Computed values

crystal; symmetry; case; method; remark; result
VCrRuGa; F-43m; (110) surface, 4.2 Å film; PBEsol+SOC; doubtful; workfunction 4.7 eV
vacancy-ordered double perovskite Rb2PdBr6; Fm-3m; (110) surface, 10.9 Å film; r²SCAN+D3(BJ)-ATM; -; E_vac − E_CBM 5.9 eV